Calculations on CuO3S in P21/m with LDA+U (remark: doubtful) yield a directionally averaged hole effective mass (harmonic mean) of 1.078 mₑ.